Compound	Space group	Method	Result
Na2Ti2Sb2O	I4/mmm	r²SCAN	crystallographic density Dx 4.65 g cm⁻³; energy above the lowest-energy combination of other phases -48 meV/atom; cohesive energy 4.03 eV/atom; D(EF) 0.05 per eV per atom
Ba3P14	P3	r2SCAN+rVV10	formation enthalpy -0.5 eV/atom